Crystal & Space group & Case & Theory & Remark & Result \\
\hline
niobium monoxide (NbO) & Pm-3m, #221 & at 1.5 gigapascals & DFT (LDA) & - & average DOS within approximately ±0.2 eV of the Fermi level 0.362 states/eV per atom \\
RuNbN2 & P-6m2, #187 & - & DFT-r2SCAN & - & average DOS within approximately ±0.2 eV of the Fermi level 0.956 states/eV per atom; ⟨vF⟩ 2.492 10⁵ m/s; ħω_p (directional average) 4.281 eV; in-plane Drude plasma frequency 3.888 eV; bare c-axis plasma frequency ωp,c 4.976 eV; direction-averaged ρλ 7.774 10⁻¹⁶ Ω m² \\
Nb3Ag & Pm-3m, #221 & - & DFT-r2SCAN & - & average DOS within approximately ±0.2 eV of the Fermi level 1.276 states/eV per atom; ⟨vF⟩ 3.807 10⁵ m/s; ħω_p (directional average) 6.189 eV; direction-averaged ρλ 6.095 10⁻¹⁶ Ω m² \\
γ-MoC & P-6m2 & -0.75% uniaxial strain along [11-20] & DFT-PBEsol & - & average DOS within approximately ±0.2 eV of the Fermi level 0.207 states/eV per atom; ⟨vF⟩ 5.765 10⁵ m/s; ħω_p (directional average) 4.280 eV; direction-averaged ρλ 16.26 10⁻¹⁶ Ω m²; E(ε) − E(0) 1.054 meV atom⁻¹; uniaxial stress (tension positive) -4.371 GPa \\
TaTiW2 & P4/mmm, #123 & - & DFT-PBE & - & average DOS within approximately ±0.2 eV of the Fermi level 1.247 states/eV per atom; ⟨vF⟩ 4.711 10⁵ m/s \\
ZrTiN & P4/nmm, #129 & - & DFT-PBEsol & - & average DOS within approximately ±0.2 eV of the Fermi level 0.809 states/eV per atom; ħω_p (directional average) 4.759 eV; in-plane Drude plasma frequency 4.808 eV; bare c-axis plasma frequency ωp,c 4.661 eV; direction-averaged ρλ 8.896 10⁻¹⁶ Ω m²; product of resistivity and electron mean free path in the ab plane 8.685 10⁻¹⁶ Ω m² \\
CsCl-type ruthenium aluminide & - & - & vdW-DF-cx & - & average DOS within approximately ±0.2 eV of the Fermi level 0.780 states/eV per atom; ⟨vF⟩ 5.644 10⁵ m/s; ħω_p (directional average) 7.803 eV; direction-averaged ρλ 5.610 10⁻¹⁶ Ω m² \\
ZrTaCN & P4/mmm, #123 & - & DFT (LDA) & - & average DOS within approximately ±0.2 eV of the Fermi level 0.318 states/eV per atom; ⟨vF⟩ 8.853 10⁵ m/s \\
β-LiAl & Fd-3m & at 15 GPa & DFT-r2SCAN & doubtful & average DOS within approximately ±0.2 eV of the Fermi level 0.121 states/eV per atom \\
NbCoCuAl & P4mm & - & DFT-PBE & - & average DOS within approximately ±0.2 eV of the Fermi level 0.664 states/eV per atom; ⟨vF⟩ 3.457 10⁵ m/s \\
1T-palladium ditelluride & - & uniaxial strain ε = -3% along [11-20] & DFT (LDA) & - & average DOS within approximately ±0.2 eV of the Fermi level 0.481 states/eV per atom; ⟨vF⟩ 6.794 10⁵ m/s \\
Heusler HfNi2Ga & - & - & r²SCAN+rVV10 & - & average DOS within approximately ±0.2 eV of the Fermi level 0.663 states/eV per atom; ⟨vF⟩ 3.731 10⁵ m/s \\
NiB & Cmcm & - & DFT (LDA) & - & average DOS within approximately ±0.2 eV of the Fermi level 0.276 states/eV per atom; ⟨vF⟩ 4.585 10⁵ m/s \\
WTaC2 & Pmm2 & - & revPBE & - & average DOS within approximately ±0.2 eV of the Fermi level 0.608 states/eV per atom; ⟨vF⟩ 3.674 10⁵ m/s \\
HfTiCN & P3m1, #156 & in the unit cell of HfMoCN & DFT-PBEsol & - & average DOS within approximately ±0.2 eV of the Fermi level 0.631 states/eV per atom; ⟨vF⟩ 3.065 10⁵ m/s; ħω_p (directional average) 4.130 eV; in-plane Drude plasma frequency 3.889 eV; bare c-axis plasma frequency ωp,c 4.574 eV; direction-averaged ρλ 10.07 10⁻¹⁶ Ω m² \\
Hf2Li & I4/mmm, #139 & - & DFT-PBE & - & average DOS within approximately ±0.2 eV of the Fermi level 0.564 states/eV per atom; ⟨vF⟩ 3.952 10⁵ m/s \\